DFT results

glassy InGaZnO4, O atom (neighbours Ga at 1.84 Å (which has 3 O), Zn at 1.95 Å (5 O), Zn at 1.98 Å (5 O); 2.53 Å from the defect) at an O vacancy (charge 0; the missing O was bonded to 1 In, 1 Ga and 2 Zn; nearest metals Ga at 1.5 Å, Zn at 1.7 Å, In at 2.3 Å, Zn at 2.6 Å and Zn at 3.3 Å), 1 eV broadening, energy scale calibrated to ZnO's measured peak
functional: LAK with a full core hole on r²SCAN geometries
remark: such values missed their lab check; a learned potential made the glass
O K-edge XANES onset energy at σ = 0.25 Mb: 531.66 eV
O K-edge XAS centroid (528–548 eV): 538.71 eV
energy position of peak 1 of 5 in the O K-edge X-ray absorption near-edge structure: 534.7 eV
O K-edge NEXAFS peak energy (2nd peak out of 5): 536.2 eV
O K-edge absorption peak energy (3rd of 5 peaks): 538.1 eV
O K-edge XAS peak position (4th of 5 peaks): 541.4 eV